DFT results

Calculations on GeSiN2O (Cm) ((001) biaxial strain, ε = -1%) with DFT-PBEsol yield a mean electron mass of 0.45 m_e.